First-principles data

(101)-oriented α-cristobalite SiO$_2$ with a single-silanol surface concentration of 4.9 × 10¹⁴ cm⁻², O atom (in C2CoNO3; bonded to N; accepting an H bond from O) of the adsorbed product of the step Co(CO)3(NO) → Co(CO)2(NO)* + CO, adsorbate coverage of 0.61 per nm²
functional: HSE06 ΔSCF on r²SCAN+rVV10 geometries
remark: its lab check passed, but had no case like this; the product may have lower forms
O 1s binding energy (referenced to the vacuum level of the adsorbate-free surface, calibrated to one measured line): 538.66 eV
O 1s CLS relative to the substrate component: 0.71 eV

a-Al$_2$O$_3$ functionalized with OH at 7.2 groups/nm², O atom (bonded to C and Hf; O-C 1.40 Å, O-Hf 1.93 Å) of intact adsorbed Hf(OiPr)4, adsorbate coverage of 0.45 per nm²
functional: r²SCAN ΔSCF on r²SCAN+rVV10 geometries
remark: its lab check passed, but had no case like this; one small patch, and a learned potential made the glass; the surface is metastable, as it has a lower form
O 1s binding energy (referenced to the vacuum level of the adsorbate-free surface, calibrated to one measured line): 535.88 eV
O 1s CLS relative to the substrate component: -0.15 eV
initial-state contribution to the O 1s core-level shift relative to the substrate peak: -0.05 eV
relaxation contribution to the O 1s chemical shift with respect to the substrate peak: -0.10 eV